Calculated properties

r²SCAN gives MoTcRh₂ [P6̄m2] a crystallographic density D_x of 11.69 g cm⁻³, an atomization energy per atom of 5.80 eV atom⁻¹ and a total DOS at the Fermi energy of 0.878 per eV per atom.
r²SCAN+rVV10 predicts that CsZnPS₄ [I222] has a crystallographic density D_x of 2.90 g cm⁻³, a decomposition energy ΔE_d (compound minus competing phases) of 31 meV/atom and an atomization energy per atom of 3.47 eV atom⁻¹.
r²SCAN gives LiRuIn₂ [F4̄3m] a crystallographic density D_x of 8.14 g cm⁻³, an atomization energy per atom of 3.06 eV atom⁻¹ and a total DOS at the Fermi energy of 0.574 per eV per atom.
r²SCAN gives RbB2F7 [P1] a crystallographic density D_x of 2.67 g cm⁻³ and an atomization energy per atom of 5.08 eV atom⁻¹.
optB86b-vdW predicts that Ba₂MoO₅ [P4mm] has a crystallographic density D_x of 5.36 g cm⁻³ and a decomposition energy ΔE_d (compound minus competing phases) of 70 meV/atom.
r²SCAN predicts that H₂O [Cmc2₁] has a crystallographic density D_x of 0.98 g cm⁻³, a decomposition energy ΔE_d (compound minus competing phases) of -351 meV/atom and an atomization energy per atom of 3.55 eV atom⁻¹. Measurements on it find a density of 0.92 g/cm³ (ice XI (orthorhombic)). Measurements on H2O (hexagonal, P63/mmc) find a cohesive energy of 3.3365 eV per atom (0 K).
r²SCAN predicts that Tc₄PH₃ [R3m] has a crystallographic density D_x of 9.45 g cm⁻³, a decomposition energy ΔE_d (compound minus competing phases) of 69 meV/atom, an atomization energy per atom of 4.58 eV atom⁻¹ and a total DOS at the Fermi energy of 0.41 per eV per atom.
r²SCAN gives Pt₃Ge [I4/mcm] a crystallographic density D_x of 17.87 g cm⁻³, an atomization energy per atom of 5.52 eV atom⁻¹ and a total DOS at the Fermi energy of 0.168 per eV per atom.
r²SCAN gives ScIn₈ [I4/mmm] a crystallographic density D_x of 7.17 g cm⁻³, a decomposition energy ΔE_d (compound minus competing phases) of 90 meV/atom, an atomization energy per atom of 2.67 eV atom⁻¹ and a total DOS at the Fermi energy of 0.53 per eV per atom.
r²SCAN+rVV10 predicts that ScInSe₂ [R3̄m] has a crystallographic density D_x of 5.27 g cm⁻³, a decomposition energy ΔE_d (compound minus competing phases) of 36 meV/atom and an atomization energy per atom of 4.43 eV atom⁻¹.
r²SCAN+rVV10 predicts that InSn₂I₅ [I4/mcm] has a crystallographic density D_x of 5.60 g cm⁻³, a decomposition energy ΔE_d (compound minus competing phases) of 12 meV/atom and an atomization energy per atom of 2.62 eV atom⁻¹.
r²SCAN+rVV10 predicts that Ba₂TaO₃N [Immm] has a crystallographic density D_x of 7.66 g cm⁻³, a decomposition energy ΔE_d (compound minus competing phases) of 41 meV/atom and an atomization energy per atom of 6.51 eV atom⁻¹.
r²SCAN gives Dy₂Pd₄InBi [P4/mmm] a crystallographic density D_x of 11.29 g cm⁻³, a decomposition energy ΔE_d (compound minus competing phases) of 91 meV/atom and a total DOS at the Fermi energy of 0.38 per eV per atom.
r²SCAN gives Na₂Ba₄O₃ [C222] a crystallographic density D_x of 3.04 g cm⁻³, a decomposition energy ΔE_d (compound minus competing phases) of 85 meV/atom, an atomization energy per atom of 3.87 eV atom⁻¹ and a total DOS at the Fermi energy of 0.29 per eV per atom.
r²SCAN+rVV10 predicts that Mg₂HgTe₃ [P3m1] has a crystallographic density D_x of 5.17 g cm⁻³, a decomposition energy ΔE_d (compound minus competing phases) of 9 meV/atom and an atomization energy per atom of 2.71 eV atom⁻¹.
r²SCAN gives Zr₂CuSb₃ [P4̄m2] a crystallographic density D_x of 7.63 g cm⁻³, a decomposition energy ΔE_d (compound minus competing phases) of 65 meV/atom, an atomization energy per atom of 4.35 eV atom⁻¹ and a total DOS at the Fermi energy of 0.45 per eV per atom.
r²SCAN predicts that LuAlO₃ [R3c] has a crystallographic density D_x of 8.30 g cm⁻³ and an atomization energy per atom of 6.85 eV atom⁻¹. Experiment gives LuAlO3 (perovskite, Pnma) a density of 8.34 g/cm³ (single crystal).
r²SCAN predicts that Ba₂PbZrO₆ [P4/mbm] has a crystallographic density D_x of 7.29 g cm⁻³, a decomposition energy ΔE_d (compound minus competing phases) of 5 meV/atom and an atomization energy per atom of 5.72 eV atom⁻¹.
r²SCAN+rVV10 predicts that Zr₂BCl₂ [P3̄m1] has a crystallographic density D_x of 4.56 g cm⁻³, a decomposition energy ΔE_d (compound minus competing phases) of -69 meV/atom, an atomization energy per atom of 5.84 eV atom⁻¹ and a total DOS at the Fermi energy of 0.22 per eV per atom.
r²SCAN+rVV10 predicts that Mg₂ZnAs₂ [I4̄2d] has a crystallographic density D_x of 3.92 g cm⁻³, a decomposition energy ΔE_d (compound minus competing phases) of 41 meV/atom and an atomization energy per atom of 2.85 eV atom⁻¹.
r²SCAN+rVV10 gives PbCr₂Se₄ [P2/m] a crystallographic density D_x of 6.26 g cm⁻³, an atomization energy per atom of 3.79 eV atom⁻¹ and a total DOS at the Fermi energy of 0.014 per eV per atom.
r²SCAN+rVV10 predicts that NaZnBi [P4/nmm] has a crystallographic density D_x of 6.51 g cm⁻³, a decomposition energy ΔE_d (compound minus competing phases) of 12 meV/atom, an atomization energy per atom of 2.05 eV atom⁻¹ and a total DOS at the Fermi energy of 0.11 per eV per atom.
r²SCAN+rVV10 gives Sc₃MgN [Pm3̄m] a crystallographic density D_x of 3.15 g cm⁻³, a decomposition energy ΔE_d (compound minus competing phases) of -1 meV/atom, an atomization energy per atom of 4.78 eV atom⁻¹ and a total DOS at the Fermi energy of 0.78 per eV per atom.
r²SCAN predicts that Rh₂NbSn [I4/mmm] has a crystallographic density D_x of 10.75 g cm⁻³, a decomposition energy ΔE_d (compound minus competing phases) of 65 meV/atom, an atomization energy per atom of 5.64 eV atom⁻¹ and a total DOS at the Fermi energy of 0.56 per eV per atom.
r²SCAN+rVV10 predicts that half-Heusler YPtSb has a crystallographic density D_x of 9.55 g cm⁻³, a decomposition energy ΔE_d (compound minus competing phases) of -169 meV/atom and an atomization energy per atom of 5.76 eV atom⁻¹.
r²SCAN gives KIrSe2 [R-3m] a crystallographic density D_x of 7.06 g cm⁻³ and an atomization energy per atom of 4.03 eV atom⁻¹.
r²SCAN gives CaPtSi [P2₁/c] a crystallographic density D_x of 7.33 g cm⁻³, a decomposition energy ΔE_d (compound minus competing phases) of 23 meV/atom, an atomization energy per atom of 5.19 eV atom⁻¹ and a total DOS at the Fermi energy of 0.21 per eV per atom.
r²SCAN predicts that Ba₂GaGe₃ [P6̄m2] has a crystallographic density D_x of 5.56 g cm⁻³, a decomposition energy ΔE_d (compound minus competing phases) of 49 meV/atom, an atomization energy per atom of 3.68 eV atom⁻¹ and a total DOS at the Fermi energy of 0.40 per eV per atom.
r²SCAN gives Hf₂BeSiTe [P6̄m2] a crystallographic density D_x of 9.76 g cm⁻³, a decomposition energy ΔE_d (compound minus competing phases) of 10 meV/atom, an atomization energy per atom of 5.45 eV atom⁻¹ and a total DOS at the Fermi energy of 0.20 per eV per atom.
r²SCAN+rVV10 predicts that Mg₉Se₈I₂ [P3̄m1] has a crystallographic density D_x of 4.33 g cm⁻³ and an atomization energy per atom of 3.56 eV atom⁻¹.
r²SCAN predicts that Yb₃AlN [Pm3̄m] has a crystallographic density D_x of 8.67 g cm⁻³, a decomposition energy ΔE_d (compound minus competing phases) of -18 meV/atom, an atomization energy per atom of 3.75 eV atom⁻¹ and a total DOS at the Fermi energy of 3.07 per eV per atom.
r²SCAN gives LaMg₂Si₂ [I4/mmm] a crystallographic density D_x of 3.73 g cm⁻³, a decomposition energy ΔE_d (compound minus competing phases) of 21 meV/atom and a total DOS at the Fermi energy of 0.43 per eV per atom.